| Formula | Space group | Functional | Remark | E_f [eV per atom] | experiment |
|---|---|---|---|---|---|
| MnHg3Se4 | P-42m | r²SCAN+rVV10 | doubtful: it includes the strain energy of another functional's geometry | -0.39 | - |
| SrPdIrGe2 | I-4m2 | r²SCAN-L | - | -0.63 | - |
| Ca4MgTe3S2 | Imm2 | HSE06 hybrid DFT | - | -1.80 | - |
| Mo3TiC4 | Cmmm | MACE-MPA-0 (machine-learned potential) | - | -0.17 | - |
| Na2PbGeSe4 | Cm | DFT (PBEsol) | - | -0.68 | - |
| Ru2Ga3 | I4/mmm | SevenNet-l3i5 (machine-learned potential) | - | -0.30 | - |
| Mg3Cd2ZnSe6 | P-4m2 | PET-OMat-S (machine-learned potential) | - | -0.94 | - |
| orthorhombic GeS | - | rVV10 | - | -0.43 | formation enthalpy -69 kJ/mol (orthorhombic) |